| crystal | symmetry | theory | remark | electron effective mass [mₑ] |
|---|---|---|---|---|
| Mn3HgTe4 | P1 | GGA-PBEsol | - | 0.71 |
| SrY2O4 | Fd-3m | BLYP | - | 0.45 |
| Ag2ZnSiS2TeSe | Cm | HSE | - | 0.18 |
| Ag2ScF5 | Immm | r²SCAN | - | 0.63 |
| ZrPt2S2Se4 | C2/m | r²SCAN+D3(BJ) | doubtful | 0.77 |
| MgZnHfO4 | Cm | GGA-PBEsol | - | 0.40 |
| Na3As | Pm-3m | DFT-LDA | doubtful: the gap is so narrow that the bands may be inverted | 0.15 |
| CaTa2O6 | P4/mmm | r²SCAN | doubtful | 0.44 |
| Zr2TaNb5S12 | P1 | r²SCAN | - | 0.52 |
| Mg3Al2O6 | R3m | GAM | - | 0.37 |
| Ti2Ir2BiSb | P-4m2 | r²SCAN | doubtful | 0.71 |
| ordered Cd0.6Hg0.4Te | Imm2 | HSE | - | 0.06 |
| Na2H2SSe | Pm | rMGGAC | doubtful | 0.68 |
| Li2TlInI4 | P2/m | GGA-PBEsol | doubtful | 0.35 |
| half-Heusler HfIrSb | - | DFT-LDA | - | 0.22 |
| SnGeSi2O8 | Immm | GGA-PBEsol | - | 0.31 |
| LiLuS2 | I41/amd | GGA-PBEsol | - | 0.33 |
| Sr2AgAs | R-3m | r²SCAN | - | 0.27 |
| Mg2SiGeSe6 | R3 | r²SCAN | - | 0.36 |
| Mg3Mn2HgTe6 | P3m1 | GGA-PBEsol | not the ground state; doubtful: the gap is so narrow that the bands may be inverted | 0.13 |
| Sr2Ta2O7 | C2/m | mTASK | - | 2.08 |
| Zn2GeSiP4 | I-4 | r²SCAN+D3(BJ)-ATM | - | 0.51 |
| NaCaLuH6 | P-6 | r²SCAN+SOC | - | 1.02 |
| CdZn4Se4Te | Imm2 | r²SCAN | - | 0.11 |